According to phonons alone in PBEsol, at 300 K, ScZrN2 (P4/mmm) has an electron mean free path λ (300 K) of 11.6 nm.

According to r²SCAN+U, SrNi₂As₂O₈ (R3̄) has a net magnetic moment μ of 0.0 Bohr magnetons per atom.

At the DFT (r2SCAN) level, high-BaSi₂O₅ shows a r2SCAN electronic dielectric constant of 2.62.

At the DD-r²SCANH with spin-orbit coupling level, Ti₂PbO₆ (Pbcn) shows a calculated energy band gap of 3.7 eV.

According to r²SCAN, intrinsic part, bands filled at 300 K, SrGaGe (P63/mmc) has a spin Hall conductivity σ_SH from the r2SCAN meta-GGA of 17 ħ/e S/cm.

According to HSE06+D3, wurtz-stannite SnCdLi₂S₄ has a calculated minimum direct band gap of 3.20 eV, a density of 3.59 g cm⁻³ and a ΔE vs. competing phases of 1 meV/atom. In experiments on it, the band gap is 3.26 eV (orthorhombic).

According to r²SCAN, with independent particles, 9R Li (R3̄m) has a film extinction coefficient at 365 nm of 1.63 and a Re(ñ) of the film at 365 nm of 0.16.

At the hybrid DFT (HSE06) level, TiLi₈O₆ (P6₃cm) (temperature: 300) shows a c-axis κ_l at room temperature obtained by solving the BTE at the HSE06 level of 5.83 W/m-K.